Calculated properties

Calculations on tricarbonyl(trimethylenemethane)ruthenium adsorbed on a full inhibitor layer of butyltrihydroxysilane (bound by Si(nBu)(OH)3 → SiC4H11O3* + H*; 2.8 per nm²) on SiOCH, modeled as methylated amorphous SiO2 with 2.8 Si-CH3 and 1.4 OH per nm² (1.45 nm² supercell, gas pressure 10 Pa) with transition-state theory on ωB97M-V//r²SCAN+rVV10 (remark: not checked against measurements; one patch of a glass that a learned potential made; the slab may have a lower form; with estimated vibrations) yield a log10 of the equilibrium fractional coverage of the molecular (non-dissociated) precursor state at 250 °C, ignoring its reactions of -8.0.
Calculations on bis(tert-butylimido)bis(dimethylamido)molybdenum adsorbed on a full inhibitor layer of trimethoxy(propyl)silane (bound by Si(nPr)(OMe)3 → SiC5H13O2* + CH3O*; 1.7 per nm²) on clean TiN(100) surface (1.78 nm² supercell, gas pressure 10 Pa) with transition-state theory on rev-vdW-DF2//r²SCAN+rVV10 (remark: not checked against measurements; its electronic state is in doubt; with estimated vibrations) yield a log10 of the equilibrium fractional coverage of the molecular (non-dissociated) precursor state at 250 °C, ignoring its reactions of -10.8.
Calculations on tricarbonyl(trimethylenemethane)ruthenium adsorbed on a full inhibitor layer of 3-hexyne (bound by hexyne + H* → C6H11*; 2.5 per nm²) on amorphous HfO2 surface bearing 6.7 OH groups per nm² (1.19 nm² supercell, gas pressure 10 Pa) with transition-state theory on optB88-vdW//r²SCAN+rVV10 (remark: not checked against measurements; one patch of a glass that a learned potential made; with estimated vibrations) yield a log10 of the equilibrium fractional coverage of the molecular (non-dissociated) precursor state at 250 °C, ignoring its reactions of -6.9.
Calculations on butylamine adsorbed on bare (110) face of molybdenum (1.12 nm² supercell, gas pressure 10 Pa) with transition-state theory on optB88-vdW//r²SCAN+rVV10 (remark: not checked against measurements) yield a log10 of the equilibrium fractional coverage of the molecular (non-dissociated) precursor state at 250 °C, ignoring its reactions of 0.0.
With transition-state theory on r²SCAN+rVV10, we obtain for pentakis(dimethylamido)tantalum adsorbed on a full inhibitor layer of acetylacetone (enol) (bound by Hacac → C5H7O2* + ½ H2; 2.5 per nm²), less one molecule per cell, on bare (0001) face of ruthenium (1.57 nm² supercell, gas pressure 10 Pa) (remark: not checked against measurements; with estimated vibrations) a log10 of the equilibrium fractional coverage of the molecular (non-dissociated) precursor state at 250 °C, ignoring its reactions of -5.4.
With transition-state theory on optB88-vdW//r²SCAN+rVV10, we obtain for MoCl5 adsorbed on a full inhibitor layer of bis(dimethylamino)dimethylsilane (bound by SiMe2(NMe2)2 → SiC4H12N* + C2H6N*; 1.3 per nm²), less one molecule per cell, on bare W(110) (1.48 nm² cell, gas at 10 Pa) (remark: not checked against measurements; with estimated vibrations) a log10 of the equilibrium fractional coverage of the molecular (non-dissociated) precursor state at 400 °C, ignoring its reactions of 0.0.
Calculations on tetrakis(dimethylamido)hafnium adsorbed on a full inhibitor layer of butanal (bound by butanal → C4H8O*; 0.9 per nm²) on amorphous Si3N4 with surface densities of 4.3 NH2 and 4.3 NH per nm² (1.16 nm² supercell, gas pressure 10 Pa) with transition-state theory on HSE06-D3(BJ)//r²SCAN+rVV10 (remark: not checked against measurements; one patch of a glass that a learned potential made; the slab has a lower form; with estimated vibrations) yield a log10 of the equilibrium fractional coverage of the molecular (non-dissociated) precursor state at 250 °C, ignoring its reactions of -9.2.
Calculations on Mo(CO)6 adsorbed on a full inhibitor layer of ethanol (bound by EtOH + OH* → C2H5O* + H2O; 5.4 per nm²), less one molecule per cell, on amorphous Al2O3 with 7.2 OH per nm² (1.11 nm² cell, gas at 10 Pa) with transition-state theory on HSE06-D3(BJ)//r²SCAN+rVV10 (remark: not checked against measurements; one patch of a glass that a learned potential made; the slab has a lower form; with estimated vibrations) yield a log10 of the equilibrium fractional coverage of the molecular (non-dissociated) precursor state at 250 °C, ignoring its reactions of -6.4.